Computed values

rutile TiO<sub>2</sub>, V<sub>O</sub>-Mg<sub>Ti</sub> pair, charge +1, spin 1/2, about C1 symmetry, nucleus: Ti with 6 O at 1.82 to 2.24 Å, 2.24 Å from the atom with the most spin / r2SCAN on HSE06 geometries (remark: this charge is never the stable one) / ⁴⁷Ti QCC -21.4 MHz / net spin within the atom's Voronoi cell -0.015 electrons